w-AlN, O_N-Zn_Al pair, q = +1, S = 1/2, approximate Cs symmetry by PBEsol on HSE06 geometries => integrated spin density summed over all Al sites 0.02 electrons, integrated spin density summed over all N sites 0.91 electrons, integrated spin density summed over all O sites 0.00 electrons, integrated spin density summed over all Zn sites 0.06 electrons
amorphous InGaZnO4, reaction Ga-O + NH3 → Ga-NH2 + H-O of one molecule with one Ga-O bond, at one 1.84 Å bond picked as typical, with the attacked Ga bonded to 4 O, and the leaving O to 2 Ga and 1 Zn at angles of 115° and 122° to the bond, in the product by r2SCAN+rVV10 (remark: a learned potential made the glass; other bonds change too; the attacked bond doesn't fully break) => distance between the attacked Ga and the leaving O 2.01 Å, distance of the molecule's nitrogen atom from the attacked gallium atom 2.06 Å, distance d(N–H) between the molecule's N and the H being transferred 2.50 Å, O(leaving)–H(transferred) distance 1.01 Å